Simulation summary

[PET-MAD-S 1.6 (machine-learned potential)] Au4PF (#215): volume = 22 Å^3/atom